Calculations on BiAl3Te3 in R-3m, no. 166 with r2SCAN+rVV10 yield a cell volume per atom of 32.3 Å³ per atom.